Computed values

Crystal & Case & Theory & Remark & Solution energy of Nd taking up hexagonal Nd2O3 and giving off monoclinic HfO2 [eV per Nd] \\
\hline
freestanding Hf0.5Zr0.5O2 membrane with (101) faces and 6 cation layers, derived from the tetragonal P42/nmc polymorph & 3.6 × 3.6 × 5.2 Å indexing cell, Hf,Zr alternating planes, bare, 2 Nd_Hf with 1 V_O per 45 Å² cell, surface-cation-layer dopants & one-shot HSE06 on r2SCAN+rVV10 orbitals and geometries & not checked against measurements; the doped film is only metastable & -1.155 \\